{"compound": "C5H6N2S", "space_group": "C2/c", "method": "r2SCAN+rVV10", "m_e* [m_e]": 8.00}
{"compound": "RbCeAuS3", "space_group": "#63", "method": "r2SCAN+rVV10", "m_e* [m_e]": 39.00}
{"compound": "Rb2PbSn2Se4", "space_group": "#12", "method": "r2SCAN+rVV10", "m_e* [m_e]": 0.38}
{"compound": "Na3YNp2Se6", "space_group": "C2/m", "method": "r2SCAN+rVV10", "m_e* [m_e]": 0.45}
{"compound": "Rb2KSn2Cl7", "space_group": "#12", "method": "r2SCAN+rVV10", "m_e* [m_e]": 0.73}
{"compound": "C11H13N2O2PS", "space_group": "#2", "method": "r2SCAN+rVV10", "m_e* [m_e]": 22.00}
{"compound": "Y3MnO6", "space_group": "#36", "method": "r2SCAN+U", "m_e* [m_e]": 30.00}
{"compound": "Cu5Zn4Te3O18", "space_group": "#15", "method": "r²SCAN", "m_e* [m_e]": 18.00}
{"compound": "Ca3Mn2Si4O14", "space_group": "#15", "method": "r2SCAN+U", "m_e* [m_e]": 12.00}
{"compound": "Cs2ZnPdCl6", "space_group": "#139", "method": "r2SCAN+rVV10", "m_e* [m_e]": 1.80}
{"compound": "Rb2CuCl2F4", "space_group": "#139", "method": "r²SCAN", "m_e* [m_e]": 0.89}
{"compound": "Mg3Co2O7", "space_group": "Cmc21", "method": "r2SCAN+U", "m_e* [m_e]": 1.30}
{"compound": "CaMg14VO16", "space_group": "#47", "method": "r2SCAN+U", "m_e* [m_e]": 0.37}
{"compound": "Ba2Ca3Bi4", "space_group": "P21/c", "method": "r2SCAN+rVV10", "m_e* [m_e]": 0.90}
{"compound": "K2Ca2OsO6", "space_group": "#12", "method": "r²SCAN", "m_e* [m_e]": 30.00}
{"compound": "Ga2SbSe4", "space_group": "P4/nnc", "method": "r2SCAN+rVV10", "m_e* [m_e]": 0.60}
{"compound": "Rb3Er(PO4)2", "space_group": "#164", "method": "r²SCAN", "m_e* [m_e]": 0.47}
{"compound": "BaCaZnS3", "space_group": "#63", "method": "r²SCAN", "m_e* [m_e]": 0.48}
{"compound": "MgRh2SnO6", "space_group": "R3", "method": "r²SCAN", "m_e* [m_e]": 1.60}
{"compound": "Zn(H2SO4)2(HSO4)2", "space_group": "#14", "method": "r2SCAN+rVV10", "m_e* [m_e]": 0.60}
{"compound": "In2IrO6", "space_group": "#136", "method": "r²SCAN", "m_e* [m_e]": 2.90}
{"compound": "Rb2TlCaBr5", "space_group": "#123", "method": "r2SCAN+rVV10", "m_e* [m_e]": 0.68}
{"compound": "LiLa2WO6", "space_group": "#14", "method": "r2SCAN+U", "m_e* [m_e]": 4.80}
{"compound": "copper(II) tungstate (CuWO4)", "space_group": "#14", "method": "r²SCAN", "m_e* [m_e]": 0.88}
{"compound": "Na4Sn4(C2O4)3F6", "space_group": "#2", "method": "r²SCAN", "m_e* [m_e]": 5.10}
{"compound": "ZrGeTeSe3", "space_group": "#36", "method": "r2SCAN+rVV10", "m_e* [m_e]": 0.52}
{"compound": "Cd3ZnTe4", "space_group": "#215", "method": "r2SCAN+rVV10", "m_e* [m_e]": 0.11}
{"compound": "(NO2)ClO4", "space_group": "#15", "method": "r2SCAN+rVV10", "m_e* [m_e]": 37.00}
{"compound": "KBSe3", "space_group": "#9", "method": "r2SCAN+rVV10", "m_e* [m_e]": 1.70}
{"compound": "CsNa2P", "space_group": "#59", "method": "r2SCAN+rVV10", "m_e* [m_e]": 0.19}
{"compound": "Hg3AsS4Br", "space_group": "#186", "method": "r²SCAN", "m_e* [m_e]": 0.37}
{"compound": "Cs2AgMnS4", "space_group": "Fddd", "method": "r2SCAN+rVV10", "m_e* [m_e]": 2.10}